Computed values

## oxygen vacancy in amorphous In–Ga–Zn–O (In:Ga:Zn = 4:1:1)
DD-PBE0 results
remark: a learned potential made the glass; not checked against measurements; leaves out sites that trap nothing; some of its traps are shallow in r2SCAN, and may ionise in a larger cell
std. dev. of the charge-state transition level ε(+2/0) over sites: 0.33 eV
standard deviation of the (+2/0) charge transition level over sites, after any downhill hop in each charge state: 0.31 eV
σ[ε(+2/0)] over sites, both charges kept on one site: 0.31 eV

## pristine (11-20) facet of AlN, neutral Ga atom on Al's site, cell area 1.07 nm²
HSE06-D3(BJ)//r²SCAN+rVV10 results
remark: its k-points omit Γ, so the gap may be too wide
calculated gap of the thin slab with its surface states (with Ga in the top atomic layer): 4.72 eV
highest occupied level of the slab (with Ga in the top atomic layer, relative to vacuum): -6.64 eV
lowest unoccupied level of the slab (with Ga in the top atomic layer, relative to vacuum): -1.92 eV
calculated gap of the thin slab with its surface states (with Ga in the second atomic layer): 4.74 eV
highest occupied level of the slab (with Ga in the second atomic layer, relative to vacuum): -6.60 eV
lowest unoccupied level of the slab (with Ga in the second atomic layer, relative to vacuum): -1.86 eV

## an isolated pair of neutral Mg and Cd atoms, lowest electronic state found, relative to the separate atoms
scalar-relativistic ωB97M-V results
remark: not checked against measurements
interatomic potential energy U(r) at r = 0.5 Å: 1109.3 eV
interatomic potential energy U(r) at r = 0.6 Å: 632.8 eV
interatomic potential energy U(r) at r = 0.7 Å: 386.9 eV
interatomic potential energy U(r) at r = 0.8 Å: 249.1 eV
interatomic potential energy U(r) at r = 0.9 Å: 161.9 eV
interatomic potential energy U(r) at r = 1 Å: 103.8 eV

## the gas-phase dissociative ionization e⁻ + FeCp(SiH3)(CO) → Fe(SiH3)(CO)⁺ + Cp + 2 e⁻
ωB97M-V//ωB97X-D3(BJ) results
remark: not checked against measurements; a ground state's spin is unsure; spin-contaminated
thermochemical onset at 0 K: 10.70 eV

## antipolar Pbca-ZrO2 with 12.5% of the host cations replaced by samarium and 3.12% of the oxygen sites left vacant to compensate, 0 GPa, Zr28Sm4O62 quasirandom supercell, single configuration
r²SCAN+rVV10 results
mean net Bader charge of Sm: 2.21 e
mean net Bader charge of Zr: 2.68 e
mean net Bader charge of O: -1.35 e

## 4H-carborundum (space group P6_3mc), As_Si, 4H structure, k site of the Si sublattice, defect charge +1, 1e20 defects per cm³, phonon-carrier scattering excluded, isotropic average
HSE06 (partly with r²SCAN force constants) + T-matrix and Boltzmann transport results
remark: the same calculation in r2SCAN missed its lab check on dopants that give free carriers; the defect's scattering is probably a little low
lattice thermal conductivity κL at 200 K: 417 W m-1 K-1
lattice thermal conductivity κL at 400 K: 175 W m-1 K-1
lattice thermal conductivity κL at 600 K: 117 W m-1 K-1

## Si(100)-(2×1), with one H on each dimer atom, reaction Si-H* + SiH3(NSi2H6) → Si-SiH3* + disilazane, 1.18 nm² cell, gas at 10 Pa
transition-state theory on HSE06-D3(BJ)//r²SCAN+rVV10 results
remark: r2SCAN+rVV10 missed its lab check on sticking probabilities
activation energy for reaction out of the adsorbed state from the Arrhenius equation at 250 °C: 1.55 eV
log10(k/s⁻¹) from the adsorbed state at 250 °C: -3.0
log10 of the reverse rate constant in s⁻¹ at 250 °C: -1.0
log10 of the probability of reaction per gas-surface collision at 250 °C: -14.9

## a-SiO2 with a surface OH coverage of 4.1 per nm², reaction Mo(CO)6 → Mo(CO)5* + CO at a full inhibitor layer of bis(dimethylamino)dimethylsilane (bound by SiMe2(NMe2)2 + H* → SiC4H12N* + C2H7N; 2.1 per nm²), 1.45 nm² slab cell, gas phase at 10 Pa
transition-state theory on HSE06-D3(BJ)//r²SCAN+rVV10 results
remark: not checked against measurements; one patch of a glass that a learned potential made; the slab has a lower form; with estimated vibrations
lg(r_net / s⁻¹) per site, competing pathways excluded, T = 150 °C: -13.2
lg(r_net / s⁻¹) per site, competing pathways excluded, T = 250 °C: -10.7
lg(r_net / s⁻¹) per site, competing pathways excluded, T = 350 °C: -8.9

## Al_2/(2×2)-O/Ru(0001) (θ_O = 0.25 ML, O at hcp sites), lowest-lying isomer found, unreacted with the support
DFT-PBEsol results
remark: the same calculation in r2SCAN+rVV10 missed its lab check; rests on an intact structure that is metastable against reacting with the surface
energy released per atom when isolated adatoms aggregate into the cluster (positive if exothermic): 0.03 eV
detachment energy of one atom to an isolated adatom: 0.07 eV
energy per atom relative to the bulk metal: -0.33 eV
Eb/n relative to isolated gas-phase atoms (positive = bound): 4.14 eV

## rock-salt TaC(001) / bcc W(110) junction, stack order bottom → top, 5:7 coincidence-lattice match, strained by at most 0.3%, twist angle 9° between consecutive crystals' close-packed rows
PBEsol+SOC + Landauer transport results
remark: the same calculation in r2SCAN missed its lab check on sharp joins of pure metals; an idealized interface
AR: 2.14 fΩ m²
average reflected fraction of electrons incident from the lower TaC crystal: 67.5 %
mean electron reflectivity seen from the upper W: 60.3 %
ballistic Landauer conductance per unit area: 0.2982 ×10¹⁵ S/m²

## amorphous InGaZnO4, O atom (bonded to 3 In and 1 Ga; 3.91 Å from the defect) at an O vacancy (charge +2; the missing O was bonded to 2 In and 1 Ga; nearest metals Ga at 2.1 Å, In at 2.5 Å, In at 2.5 Å, Ga at 2.6 Å and Ga at 3.3 Å)
DFT (r2SCAN) results
remark: not checked against measurements; a learned potential made the glass; without the cell's charged background, about 0.2 eV higher per unit of positive charge; with the core hole its sign may differ
initial-state oxygen 1s core-electron binding energy minus its mean value in the film without defects: -0.07 eV
initial-state O 1s core-level shift (CLS) from the same atom's binding energy in the pristine structure: -0.04 eV

## cadmoselite (cadmium(II) selenide), N_i, chemical potentials referenced to the elemental phases
rev-vdW-DF2 with HSE06 band edges results
remark: a lower state may be missing; not checked against measurements
defect formation energy E^f for a mid-gap Fermi level: 3.55 eV
defect charge state q (EF at midgap): 1 e

## bare W(110), reaction Hf(NEtMe)4 → Hf(NEtMe)3* + NEtMe* (Hf(NEtMe)4 = tetrakis(ethylmethylamido)hafnium) at a full inhibitor layer of butanal (bound by butanal → C4H7O* + ½ H2; 4.0 per nm²), less one molecule per cell,, 1.48 nm² cell
rev-vdW-DF2//r²SCAN+rVV10 results
remark: not checked against measurements; from a constrained structure, not a true saddle
transition-state energy referenced to the reactants at infinite separation: 2.78 eV
Ea from the adsorbed state: 3.70 eV
inhibitor-induced shift in transition-state energy (inhibited minus uninhibited surface, each at its best site): 5.48 eV

## wurtzite Al0.67Sc0.33N with Be on 4.17% of the cation sites and O on 4.17% of the anion sites, stress-free, one quasi-random Al30Sc16Be2N46O2 cell, uniform polarization reversal through the layered hexagonal structure
DFT (LDA) results
remark: not checked against measurements
polarization switching barrier: 52.2 meV per formula unit
reaction energy of polarization switching, E_final − E_initial, without dopant rearrangement: 2.2 meV per formula unit
spontaneous polarisation along c, taken as half the switched charge: 106.5 μC cm⁻²

## NiAl (space group Pm-3m), Ta on Ni's site, rich limits set by the pure elements or spontaneous vacancies, ignoring other compounds
RPBE on r²SCAN geometries results
remark: not checked against measurements
dissolution energy of Ta from bulk Ta (Ni-rich): 2.71 eV
dissolution energy of Ta from bulk Ta (Al-rich): 1.67 eV

## aqueous Ge–H oxidation reaction between CH3C(O)OOH and the Ge(GeH3)3-H cluster model of Ge, microsolvated by 3 additional waters, 1 mol/L etchant, concerted oxidation
ωB97M-V/SMD//B3LYP-D4 results
remark: this method missed its lab check; the change with temperature is unreliable; B3LYP-D4 and ωB97M-V disagree, so the saddle may be misplaced; probably too high, as this functional overestimates saddles with a long O-O bond; ωB97M-V's barriers for Ge and SiGe are far above those from measured etch rates
activation free energy at 80 °C (largest rise from the reactants or any earlier minimum): 127.1 kJ/mol
lg(k/s⁻¹) per bond from Eyring theory at 80 °C and c(etchant) = 1 mol/L: -5.9

## Cl-transfer step from adsorbed MoO2Cl to the Mo(321) surface, MoO2Cl* → MoO2* + Cl*
harmonic transition-state theory on RPBE//rev-vdW-DF2 results
log10 of the rate constant of the forward reaction in s⁻¹ at 200 °C: 10.4
log10 of the rate constant of the forward reaction in s⁻¹ at 300 °C: 10.8
log10 of the rate constant of the forward reaction in s⁻¹ at 400 °C: 11.0
log10 of the reverse reaction rate per site in s⁻¹ at unit coverages and 300 °C: 1.1

## gaseous NiCl2(NH3)⁻, doublet, anion of: amminedichloronickel
ωB97X-D3(BJ) results
Hirshfeld charge of the nickel atom: -0.11 e
Hirshfeld net atomic charge on each chlorine: -0.52 e
Hirshfeld charge on the NH3 ligand: 0.15 e
Hirshfeld spin on Ni: 0.94
minimum Cl atomic spin population (Hirshfeld): 0.01
maximum Hirshfeld net spin (α − β) at any one chlorine centre: 0.02

## amorphous In-Ga-Zn oxide (In:Ga:Zn = 4:2:3), O atom (bonded to 2 In and 1 Ga; 3.96 Å from the defect) at interstitial H (charge -1; as H on metal; nearest metals In at 1.9 Å, In at 1.9 Å, Ga at 2.8 Å, Ga at 2.9 Å and In at 3.2 Å)
DFT (r2SCAN) results
remark: such values missed their lab check; a learned potential made the glass; usually not the lowest form at this charge
¹⁷O quadrupole coupling constant (C_Q): 4.91 MHz
quadrupole asymmetry parameter η: 0.15

## YAl3N4 (space group Cm), F on N's site, an ordered alloy, on the 2a site with 4 Al neighbours at a mean 2.02 Å
hybrid DFT (HSE06) results
remark: this charge state isn't settled
shortest F–Al separation, defect charge +2: 1.95 Å
F displacement from the ideal lattice site, charge state +2: 0.48 Å
shortest F–Al separation, defect charge 0: 1.95 Å
F displacement from the ideal lattice site, charge state 0: 1.10 Å

## organosilicate glass (SiCOH) with 25% of the bridging O atoms replaced by CH2 (Si32C16O48H32 supercell), one N2 molecule, diffusion bottleneck of a single cell, in an Si7O7 ring, centered 2.47 Å from the closest atom of the guest-free glass, closest contact d(N–O) = 2.69 Å
PBE0-D3(BJ) on r²SCAN+rVV10 geometries results
remark: not checked against measurements; the glass is a bond-switching model
overall permeation barrier along the optimal minimum-energy path (MEP) through the glass, referenced to the isolated gas species: 0.50 eV
migration barrier from the lowest-energy site to the highest saddle point on the most favorable path through the glass: 0.75 eV

## amorphous mixed oxide of indium, gallium and zinc in the atomic proportions 1:2:1, O atom (bonded to 3 Ga at 1.82 to 2.09 Å), pristine, quenched model 4
r²SCAN with semicore states results
remark: such values missed their lab check; a learned potential made the glass
¹⁷O quadrupole coupling constant (C_Q): 5.81 MHz

## OH on θ-TaN(0001) carrying a complete NH overlayer in the lattice sites of the next N layer, coverage 1.12 per nm², reacted: OH2 (with H from the surface, unbound)
rev-vdW-DF2 results
remark: not checked against measurements; an idealized termination; other products may be lower
reactive adsorption energy E_ads vs. gas-phase adsorbate (more negative = stronger binding): -2.61 eV

## cubic boron monoarsenide, Fe_B, charge state +1, free-carrier scattering neglected
r²SCAN + T-matrix and Boltzmann transport results
remark: this method missed its lab check on dopants that give free carriers
κ_lat(300 K) at a defect concentration of 1×10¹⁷ cm⁻³: 1420 W m-1 K-1
phononic thermal conductivity at 300 K with 1 × 10¹⁸ defects per cubic centimeter: 1200 W m-1 K-1
lattice heat conductivity for 1 × 10¹⁹ defects per cubic centimeter at 300 K: 572 W m-1 K-1
phonon thermal conductivity at 300 K and a defect density of 1 × 10²⁰ cm⁻³: 168 W m-1 K-1
kL (300 K, defect conc. 1e21 cm⁻³): 58.3 W m-1 K-1

## wurtzite GaN co-doped with Li (12.5% of cation sites) and Hf (25% of cation sites), 0 GPa, Ga30Hf12Li6N48 quasirandom supercell, single configuration
r²SCAN+rVV10 results
remark: not checked against measurements
a-axis lattice constant: 3.315 Å
unit-cell edge c: 5.113 Å

## transition state for diffusion of O into the Si-terminated MnP-type RhSi(011) surface, axes b < a < c, 1.3 O atoms/nm², between its most stable site on the surface and that up to 2.15 Å deep
rev-vdW-DF2 results
vertical position of O above the clean surface's outermost atoms: -1.07 Å
closest oxygen–silicon contact distance: 1.70 Å
closest oxygen–rhodium contact distance: 2.05 Å
O Bader charge: -1.54 e

## gaseous GaMe(SMe)⁺, singlet, cation of: (methanethiolato)(methyl)gallium
ωB97X-D3(BJ) results
central atom–ligand distance d(Ga–C): 1.910 Å
distance between Ga and S: 2.104 Å
C-Ga-S bond angle: 178 degrees

## polar o-Hf0.5Zr0.5O2 with 6.25% of the cations replaced by Co and 3.12% of the O sites left vacant as compensation, fully relaxed at zero stress, one Hf15Zr15Co2O62 special quasirandom structure, uniform switching path that exchanges the polar and spacer layers
DFT (r2SCAN) results
remark: the same calculation in r2SCAN+rVV10 missed its lab check; real films switch at far lower fields
intrinsic switching field from the maximum slope of the energy path, forward: 10.0 MV/cm
ideal coercive field from the steepest point of the switching energy profile, backward: 4.9 MV/cm

## (0001) surface of wurtzite CoO bearing 5.7 bridging OH groups per square nanometre, representing cobalt native oxide, reaction MoCl5 → MoCl4* + Cl*, 1.40 nm² slab cell, gas phase at 10 Pa
transition-state theory on optB88-vdW//r²SCAN+rVV10 results
remark: r2SCAN+rVV10 missed its lab check on sticking probabilities; a higher saddle may lie on the way; a lower path may exist; includes a rearrangement of the surface; other bonds change too; this method nearly closes the oxide's gap
activation energy for reaction out of the adsorbed state from the Arrhenius equation at 250 °C: 0.34 eV
log10(k/s⁻¹) from the adsorbed state at 250 °C: 9.5
log10(forward TOF / s⁻¹) at 250 °C, without the back reaction: 4.1

## single Hf vacancy at the mixed Hf/Si-terminated HfSi(001) surface (FeB type), unreconstructed surface, lowest-energy termination
RPBE results
remark: the same calculation in r2SCAN missed its lab check on pure metals' adatoms; a lower path may exist; this ideal face wouldn't be stable in equilibrium
energy barrier to migration at right angles to [010]: 3.28 eV
diffusion activation energy normal to [010], including the defect formation energy, for the stoichiometric crystal at 300 °C: 3.88 eV

## gaseous MoI2⁺, quartet, cation of: molybdenum diiodide
ωB97X-D3(BJ) results
Hirshfeld charge of the molybdenum atom: 0.68 e
Hirshfeld net atomic charge on each iodine: 0.16 e
Hirshfeld spin on Mo: 2.96
per-atom I Hirshfeld spin population: 0.02

## a free-standing (101) film of 8 cation layers cut from non-polar orthorhombic (Pbcn) ZrO2, indexed on a 5.0 × 5.6 × 5.2 Å cell, with 2 H2O taken up on each face per 41 Å² cell
r²SCAN+rVV10 results
remark: not checked against measurements; the Pbcn crystal isn't quite a minimum; it may have no barrier to the lower form; only metastable
mean nearest-neighbor cation–anion distance in cation layer 1 from the surface (two-face average): 2.095 Å
mean nearest-neighbor cation–anion distance in cation layer 2 from the surface (two-face average): 2.140 Å
mean nearest-neighbor cation–anion distance in cation layer 3 from the surface (two-face average): 2.106 Å
mean nearest-neighbor cation–anion distance in cation layer 4 from the surface (two-face average): 2.099 Å